Simulation summary

Q: What does r2SCAN+rVV10 give for PbSeCl (C2/m)?
A: The mean atomic volume is 30 A^3/atom.